Simulation summary

HSE06 gives a sheet of MoSTe (two layers, parallel, S over Mo) a calculated direct gap Eg,dir of 0.861 eV.
GGA-PBE gives TiNbC (P3m1) a density of 6.232 g/cm3, a mean nearest-neighbour distance of 2.153 Å, an a of 3.085 Å, a lattice parameter c of 4.938 Å and an average nearest-neighbor distance around Ti (CN = 3) of 2.138 Å.
PBE+D3(BJ) gives a two-dimensional (2D) nanosheet of Sb2Se3 (antimony selenide) an electron affinity of 4.81 eV.
GGA-PBEsol gives Hf4Pt2AlGa (Pmmm) (1 + 1 superlattice) an electronic DOS in a window of about ±0.4 eV centered on the Fermi energy of 0.822 states/eV per atom.
LDA predicts that VS2 (vanadium disulfide) (I-42d) has a maximum site-projected spin moment of 0.911 Bohr magnetons.
GLLB-SC gives ordered Al0.5Ga0.5As (P3m1) (3 + 3 superlattice) an orientationally averaged effective hole mass (harmonic average) of 0.219 m_0.
GGA-PBEsol gives BaSrMoWO6 (P4/mmm) (2 + 2 superlattice) a volume per atom of 12.8 A^3/atom.
LDA gives TaMoS4 (Cm) (remark: doubtful: it includes the strain energy of another functional's geometry) a formation enthalpy of -1.25 eV atom⁻¹.